1. Ni-Al compound NiAl₂ (Cmmm, No. 65): HSE06 volume 13 Å³/atom
2. Ga₄Al₂P₃As₃ (P4̄m2, No. 115): PBEsol mean electron mass 0.30 m_e
3. Y₆MoO₁₂ (yttrium molybdenum oxide) (R3̄, No. 148), uniaxially strained by +3% along [112̄0], zero transverse strain: r²SCAN mean distance to the nearest neighbour 2.110 Å, shortest distance from O to its first shell of neighbours 1.931 Å, longest distance from O to its first shell of neighbours 2.310 Å
4. RbPdO₆Br (P312, No. 149), using the CsPdO₆Br cell parameters: r2SCAN+D3(BJ)-ATM static permittivity 9
5. SrCaMgAsSb (Cmc2₁, No. 36): LDA (remark: without LO-TO splitting) top optical phonon 279 cm-1
6. Hf-Nb-Mo compound HfNb₂Mo₃ (Cmmm, No. 65): PET-OMat-S (machine-learned potential) shear modulus (Hill average) 48.41 GPa, Young's modulus (Hill average) 133.7 GPa, Poisson's ratio (Hill average) 0.381, longitudinal speed of sound in a polycrystal 4.918 km/s, transverse speed of sound in a polycrystal 2.160 km/s, elastic Debye temperature 280.2 K
7. MnFe3Ag2Al6 (I4mm): PBEsol density 6.329 g/cm³, mean distance to the nearest neighbour 2.513 Å, lattice constant a 4.027 Å, lattice constant c 19.41 Å, mean distance from Fe to its 8 nearest neighbours 2.462 Å, mean distance from Mn to its 8 nearest neighbours 2.517 Å
8. β-NaFeO2-type ZnGeN₂, [100] axis strained uniaxially by -2%: r²SCAN energy relative to the unstrained cell 3.914 meV/atom, uniaxial stress, positive in tension -5.483 GPa